| formula | space group | case | functional | remark | substitutional energy [eV] |
|---|---|---|---|---|---|
| tetragonal Zr3Te2 | #139 | I dopant on a Te site (I_{Te}), sublattice concentration 1/10 | PET-OMat-S (machine-learned potential) | doubtful: it includes the strain energy of another functional's geometry | 0.56 |
| triclinic ordered In0.6Ga0.4As0.2Sb0.8 | #1 | Mg dopant on an In site (Mg_{In}) (next to 1 As and 3 Sb), sublattice concentration 1/9 | optB88-vdW | doubtful: it includes the strain energy of another functional's geometry | -0.25 |
| VSe | Cmcm | Mg substituting for V, 1 in 16 | HSE06 | - | 0.19 |
| B-type Sc2O3 | C2/m | Ru substituting for Sc (site 2 of 3), 1 in 12 | SevenNet-l3i5 (machine-learned potential) | - | 7.93 |
| InGaSb2 | R3m | Pb substituting for In (site 2 of 2), 1 in 8 | r2SCAN | - | 1.12 |
| monoclinic hafnium oxide | #14 | Ce dopant on a Hf site (Ce_{Hf}), sublattice concentration 1/8 | PBEsol | doubtful: two programs disagree under PBEsol | 1.02 |
| ScGeTe3 | - | I dopant on a Te site (I_{Te}) (next to 3 Ge and 3 Sc) in a sheet, sublattice concentration 1/12 | N12 | doubtful: it includes the strain energy of another functional's geometry | -0.47 |
| tetragonal Sc2HfIr9 | #123 | Pt dopant on an Ir site (Pt_{Ir}) (site 1 of 4), sublattice concentration 1/18 | r²SCAN+rVV10 | - | -0.43 |
| tetragonal YCuBC | #129 | Mn dopant on a Cu site (Mn_{Cu}), sublattice concentration 1/8 | MACE-MPA-0 (machine-learned potential) | - | -0.44 |
| orthorhombic Au13Cu3 | #38 | Hg dopant on an Au site (Hg_{Au}) (site 4 of 7), sublattice concentration 1/26 | MACE-MPA-0 (machine-learned potential) | - | 0.24 |
| monoclinic GaAl3N3P | #8 | Si dopant on an Al site (Si_{Al}) (site 3 of 6), sublattice concentration 1/12 | PBEsol+D3 | doubtful: it includes the strain energy of another functional's geometry | 1.88 |
| monoclinic Bi3InTe6 | #8 | Sb dopant on a Bi site (Sb_{Bi}) (site 3 of 3), sublattice concentration 1/9 | MS0 | doubtful: it includes the strain energy of another functional's geometry | 0.22 |